Calculated properties

[PBEsol] Ba3PtO4 (space group #139), Fe substitutional on Pt, substituted fraction x = 1/4: ΔE_sub = -0.20 eV
[WC] Ruddlesden–Popper Sr3Ti2O7, Se substitutional on O (site 1 of 3), substituted fraction x = 1/28 (remark: doubtful: it includes the strain energy of another functional's geometry): ΔE_sub = 5.81 eV
[r²SCAN+rVV10] MAX-phase Ta2GaC, Mn substitutional on Ta, substituted fraction x = 1/16: ΔE_sub = 1.10 eV
[MACE-MPA-0 (machine-learned potential)] Au2Ag3 (space group #139), Li substitutional on Ag (next to 8 Ag and 4 Au), substituted fraction x = 1/15: ΔE_sub = -0.81 eV
[BEEF-vdW] Y4SiPTe2 (space group P2/m), Sn substituting for Si, 1 in 4 (remark: doubtful: it includes the strain energy of another functional's geometry): ΔE_sub = 0.62 eV
[vdW-DF3-opt2] SnS2 (tin(IV) sulfide) (space group #141), Pb substitutional on Sn, substituted fraction x = 1/8: ΔE_sub = 1.30 eV
[HSE06+D3(BJ)] Bi2Te3-type diindium tritelluride, Mg substitutional on In, substituted fraction x = 1/14: ΔE_sub = -0.67 eV
[HSE06] In2Ga6Se7S, I substitutional on Se (site 1 of 7) in a sheet, substituted fraction x = 1/14: ΔE_sub = 1.87 eV
[PBEsol] beta-MgMoO4 (space group C2/m), Zn substituting for Mg (site 2 of 2), 1 in 4: ΔE_sub = 3.16 eV
[HSE06] V6WMo (space group Amm2), Ta substituting for Mo, 1 in 4: ΔE_sub = 0.50 eV
[r2SCAN] AuInSn (space group #131), Mg substitutional on Sn, substituted fraction x = 1/8 (remark: doubtful): ΔE_sub = -0.99 eV
[HSE06] NiAu2In (space group #123), Cu substitutional on Au, substituted fraction x = 1/16: ΔE_sub = -0.04 eV
[TM] HfAuIn (space group #187), Al substitutional on In, substituted fraction x = 1/12 (remark: doubtful: it includes the strain energy of another functional's geometry): ΔE_sub = -0.53 eV
[PBEsol] Hf4AlC2Se (space group #187), Te substitutional on Se, substituted fraction x = 1/4: ΔE_sub = 1.81 eV
[PBEsol] MgRh5Zn4 (space group P4/mmm), Al substituting for Zn (site 2 of 2), 1 in 16: ΔE_sub = -1.72 eV
[vdW-DF3-opt2] In3Ga5TeSe7 (space group #156), Al substitutional on Ga (site 3 of 5), substituted fraction x = 1/15 (remark: doubtful: it includes the strain energy of another functional's geometry): ΔE_sub = -0.41 eV
[PET-OMat-S (machine-learned potential)] RuZn6 (space group #225), In substitutional on Zn, substituted fraction x = 1/24: ΔE_sub = 0.78 eV
[MACE-MPA-0 (machine-learned potential)] Y3AlC3 (space group #51), O substitutional on C (next to 1 Al), substituted fraction x = 1/12: ΔE_sub = -4.32 eV
[r2SCAN] behoite (BeH2O2), B substitutional on Be, substituted fraction x = 1/8: ΔE_sub = 4.55 eV
[PBEsol] Co2ZrSi2 (space group #139), Zn substitutional on Zr, substituted fraction x = 1/5: ΔE_sub = 3.85 eV
[PBEsol] permingeatite (Cu3SbSe4), As substitutional on Sb, substituted fraction x = 1/4: ΔE_sub = 0.27 eV
[PET-OMat-S (machine-learned potential)] InSn2Sb3 (space group I4/mmm), Se substituting for Sb (next to 1 In and 5 Sn), 1 in 15: ΔE_sub = -0.80 eV
[r2SCAN] GaAl2PSb2 (space group P3m1), Zn substituting for Al (next to 4 Sb), 1 in 18: ΔE_sub = 0.59 eV
[r2SCAN] In2Ga4BP7 (space group #8), Pb substitutional on In (site 2 of 2), substituted fraction x = 1/4: ΔE_sub = 1.98 eV
[r2SCAN] Sc3HfC2Sb2 (space group #156), Ti substitutional on Sc (site 2 of 3), substituted fraction x = 1/12: ΔE_sub = 0.36 eV
[r²SCAN+SOC] Au4Sn3 (space group #220), Bi substitutional on Sn, substituted fraction x = 1/12: ΔE_sub = 0.22 eV
[r2SCAN] Cd3HgSe2Te2 (space group #6), P substitutional on Se (next to 3 Cd and 1 Hg), substituted fraction x = 1/8: ΔE_sub = 1.85 eV
[SevenNet-l3i5 (machine-learned potential)] Sr2CaTaO6 (space group #14), Ba substitutional on Ca, substituted fraction x = 1/4: ΔE_sub = 1.53 eV
[HSE06] Cs2PtH4 (space group #136), Fe substitutional on Pt, substituted fraction x = 1/4 (remark: doubtful: it includes the strain energy of another functional's geometry): ΔE_sub = 3.04 eV
[optB88-vdW] La2Rh4AgAs3 (space group #21), Pd substitutional on Rh (site 2 of 3), substituted fraction x = 1/12 (remark: doubtful: it includes the strain energy of another functional's geometry): ΔE_sub = 0.26 eV
[r²SCAN+D3(BJ)-ATM] Ti3GeO8 (space group P-4m2), Nb substituting for Ti (site 1 of 2), 1 in 12: ΔE_sub = 1.72 eV
[r2SCAN] Sc2Se (space group #194), Cl substitutional on Se, substituted fraction x = 1/8: ΔE_sub = 0.14 eV